Calculated properties

Q: What does transition-state theory on r2SCAN+rVV10 give for the etch step (*O)3SiF + HF(g) + H2O(g) → (*O)2SiF2 + *OH + H2O(g) (HF breaking the Si-O back bond, with H2O as the proton's relay; biaxially strained by +2%) on α-cristobalite SiO2(101) with 4.9 single silanols per nm² (1.70 nm² cell) (remark: this method missed its lab check on barriers; a higher saddle may lie on the way; a lower path may exist)?
A: The log10 of the rate constant of crossing the barrier in s⁻¹ (from the adsorbed state, 25 °C) is -7.9, the log10 of the rate constant of crossing the barrier in s⁻¹ (from the adsorbed state, 250 °C) is 0.2 and the log10 of the rate constant of crossing the barrier in s⁻¹ (from the adsorbed state, 600 °C) is 4.5.

Task: estimate the transition-state theory on rev-vdW-DF2//r2SCAN+rVV10 result for the etch step *TiF + *O + HF(g) + HF(g) → *TiF-F + *O-H + HF(g), where F is shared with Ti (HF splitting its H-F bond over TiF and O, with a second HF as the proton's relay) on fluorinated anatase TiO2(101) with 5.2 terminal and 5.2 bridging F per nm² (at a site with one Ti that starts bonded to O at 1.86, O at 1.93, O at 1.93, O at 1.96, O at 2.00 and F at 1.98 Å, 1.16 nm² cell) (remark: not checked against measurements; the products lie above the transition state).
Answer: log10 of the rate constant of crossing the barrier in s⁻¹ (from the adsorbed state, 25 °C) -3.4, log10 of the rate constant of crossing the barrier in s⁻¹ (from the adsorbed state, 250 °C) 2.4 and log10 of the rate constant of crossing the barrier in s⁻¹ (from the adsorbed state, 600 °C) 5.3

Task: estimate the transition-state theory on r2SCAN+rVV10 result for the reaction Si-H* + Ge(OEt)4 → Si-Ge(OEt)3* + EtOH (ligand exchange on a hydrogen-ended surface) on (2×1) dimer reconstruction of silicon (100) bearing one chemisorbed hydrogen atom on each dimer atom (1.18 nm² supercell) (remark: not checked against measurements; crowded by its periodic images).
Answer: log10 of the rate constant of crossing the barrier in s⁻¹ (from the adsorbed state, 100 °C) -6.6, log10 of the rate constant of crossing the barrier in s⁻¹ (from the adsorbed state, 200 °C) -2.5, log10 of the rate constant of crossing the barrier in s⁻¹ (from the adsorbed state, 300 °C) 0.2 and log10 of the rate constant of crossing the barrier in s⁻¹ (from the adsorbed state, 400 °C) 2.1

Task: estimate the transition-state theory on r2SCAN+rVV10 result for the etch step (*Ge)GeH(OH)2 → *GeH + Ge(OH)2(g) (Ge(OH)2 leaving) on hydrogen-terminated germanium (111) with one Ge-H bond per top-layer atom (1.25 nm² surface cell) (remark: this method missed its lab check on barriers).
Answer: log10 of the rate constant of crossing the barrier in s⁻¹ (25 °C) -17.3, log10 of the rate constant of crossing the barrier in s⁻¹ (250 °C) -4.0 and log10 of the rate constant of crossing the barrier in s⁻¹ (600 °C) 3.0

Task: estimate the transition-state theory on r2SCAN+rVV10 result for the etch step ClF3(g) → Cl (on 2 O) + 3 F (each on 1 Ti) (ClF3 breaking its Cl-F bond) on clean tetragonal SrTiO3(001) with TiO2 as the outermost layer (1.21 nm² surface cell) (remark: not checked against measurements; a lower path may exist).
Answer: log10 of the rate constant of crossing the barrier in s⁻¹ (from the adsorbed state, 25 °C) 10.3, log10 of the rate constant of crossing the barrier in s⁻¹ (from the adsorbed state, 250 °C) 11.1 and log10 of the rate constant of crossing the barrier in s⁻¹ (from the adsorbed state, 600 °C) 11.6

Task: estimate the transition-state theory on r2SCAN+rVV10 result for the ligand transfer O* + NbCl5 → O-NbCl4* + Cl*, which hands Cl to a top Y atom (originally bonded to 5 O) on clean (111) surface of bixbyite Y2O3 (1.94 nm² surface cell) (remark: not checked against measurements; a higher saddle may lie on the way; the ligand ends on another atom).
Answer: log10 of the rate constant of crossing the barrier in s⁻¹ (from the adsorbed state, 150 °C) -6.7, log10 of the rate constant of crossing the barrier in s⁻¹ (from the adsorbed state, 250 °C) -3.0 and log10 of the rate constant of crossing the barrier in s⁻¹ (from the adsorbed state, 350 °C) -0.5

Q: What does transition-state theory on rev-vdW-DF2//r2SCAN+rVV10 give for the reaction Ti(NMe2)4 → Ti(NMe2)3* + NMe2* (dissociative adsorption) on clean Ni(111) (0.83 nm² surface cell) (remark: r2SCAN+rVV10 missed its lab check on barriers; crowded by its periodic images)?
A: The log10 of the rate constant of crossing the barrier in s⁻¹ (from the adsorbed state, 100 °C) is 6.6, the log10 of the rate constant of crossing the barrier in s⁻¹ (from the adsorbed state, 200 °C) is 8.0, the log10 of the rate constant of crossing the barrier in s⁻¹ (from the adsorbed state, 300 °C) is 8.9 and the log10 of the rate constant of crossing the barrier in s⁻¹ (from the adsorbed state, 400 °C) is 9.5.

Q: What does transition-state theory on rev-vdW-DF2//r2SCAN+rVV10 give for the reaction AsH2C(CH3)3(g) + CH3* → AsHC(CH3)3* + CH4(g) (exchange with a surface group; the molecule's H atom bonds to the surface group's C atom, and the rest of the molecule stays on the surface) at a surface Al atom on otherwise clean AlSb(110) surface (neighbouring Sb site occupied by H, cell area 1.61 nm²) (remark: not checked against measurements)?
A: The log10 of the rate constant of crossing the barrier in s⁻¹ (from the adsorbed state, 400 °C) is 4.1, the log10 of the rate constant of crossing the barrier in s⁻¹ (from the adsorbed state, 550 °C) is 5.6 and the log10 of the rate constant of crossing the barrier in s⁻¹ (from the adsorbed state, 700 °C) is 6.6.

Q: What does transition-state theory on rev-vdW-DF2//r2SCAN+rVV10 give for the reaction O-H* + AlMe2(OiPr) → O-AlMe(OiPr)* + CH4 (first ligand exchange) on amorphous Ta2O5 with 4.7×10¹⁴ OH/cm² (1.27 nm² surface cell) (remark: r2SCAN+rVV10 missed its lab check on barriers; one patch of a glass that a learned potential made)?
A: The log10 of the rate constant of crossing the barrier in s⁻¹ (from the adsorbed state, 100 °C) is 5.3, the log10 of the rate constant of crossing the barrier in s⁻¹ (from the adsorbed state, 200 °C) is 6.6, the log10 of the rate constant of crossing the barrier in s⁻¹ (from the adsorbed state, 300 °C) is 7.5 and the log10 of the rate constant of crossing the barrier in s⁻¹ (from the adsorbed state, 400 °C) is 8.1.

Task: estimate the transition-state theory on r2SCAN+rVV10 result for the reaction O-H* + Si2Cl6 → O-Si(SiCl3)Cl2* + HCl (first ligand exchange; SiCl3 = trichlorosilyl) on hydroxylated MgO(111), with 13.1 bridging OH per nm² (0.91 nm² supercell) (remark: this method missed its lab check on barriers).
Answer: log10 of the rate constant of crossing the barrier in s⁻¹ (from the start of the path, 400 °C) 8.3

Task: estimate the transition-state theory on RPBE//r2SCAN+rVV10 result for the etch step *NbF3 + *F → NbF4(g) (the Nb is an adatom, and takes F from the terrace) on Nb(110) with 0.8 F/nm² on the terrace (1.23 nm² surface cell) (remark: not checked against measurements; a higher saddle may lie on the way; the products lie above the transition state).
Answer: log10 of the rate constant of crossing the barrier in s⁻¹ (25 °C) 8.2 and log10 of the rate constant of crossing the barrier in s⁻¹ (250 °C) 10.3

Task: estimate the transition-state theory on ωB97M-V//r2SCAN+rVV10 with a CCSD(T) cluster correction result for the reaction NH2* → NH* + H* (decomposition of an adsorbed fragment; the group's H moves to a surface C atom that is bonded to its site) at the two atoms of one dimer (C-NH2 and bare C) on otherwise H-covered diamond(001)-2×1 (1.01 nm² surface cell) (remark: r2SCAN+rVV10 missed its lab check on barriers).
Answer: log10 of the rate constant of crossing the barrier in s⁻¹ (from the start of the path, 700 °C) 5.1, log10 of the rate constant of crossing the barrier in s⁻¹ (from the start of the path, 900 °C) 6.5 and log10 of the rate constant of crossing the barrier in s⁻¹ (from the start of the path, 1100 °C) 7.5